α-quartz O2Si (P3221, #154), nearest-neighbor C_Si–H_i pair, net spin 0 μB at charge +1 and 1 μB at charge 0, in a metastable form at charge +1 by DFT-HSE06 (remark: it has rearranged away from the named sites; one charge is never the lowest (negative U); one vibration describes it poorly; such barriers missed their lab check, and real ones can be far lower) -> classical hole trapping barrier from configuration-coordinate potential energy curves, defect charge 0 before capture 0.98 eV, Eb (Marcus), hole capture, q = 0 0.69 eV
beta-N4Si3 (P63/m, #176), nearest-neighbor C_Si–V_N pair, on the N site with 3 Si neighbours at a mean 1.73 Å, net spin 0 μB at charge +3 and 1 μB at charge +2 by DFT-r2SCAN (remark: one charge is never the lowest (negative U); the carrier changes its orbital on the way; such barriers missed their lab check, and real ones can be far lower) -> classical hole trapping barrier from configuration-coordinate potential energy curves, defect charge +2 before capture 0.31 eV
monoclinic Ga2O3, nearest-neighbor Ca_Ga–V_Ga pair, on the Ga site with 4 O neighbours at a mean 1.84 Å and the Ga site with 4 O neighbours at a mean 1.84 Å, net spin 4 μB at charge +2 and 3 μB at charge +1, in a metastable form at charge +1 by DFT-r2SCAN (remark: it has rearranged away from the named sites; one charge is never the lowest (negative U); the same atoms are lower as another defect; the spin is unsure; the carrier changes its orbital on the way; one charge would lose its carrier to a band; a real capture probably passes through an excited state; the host also self-traps holes; from an extrapolated curve; such barriers missed their lab check, and real ones can be far lower) -> classical hole trapping barrier from configuration-coordinate potential energy curves, defect charge +1 before capture 0.25 eV, Eb (Marcus), hole capture, q = +1 0.23 eV
baddeleyite-type HfO2, nearest-neighbor Ti_Hf–V_O pair, on the O site with 3 Hf neighbours at a mean 2.08 Å, net spin 2 μB at charge 0 and 1 μB at charge -1, in a metastable form at charge -1 by HISS (remark: such barriers missed their lab check, and real ones can be far lower) -> classical barrier for electron capture at charge state 0 (configuration-coordinate diagram) 0.08 eV, Marcus barrier height for electron trapping at the defect with charge 0 0.03 eV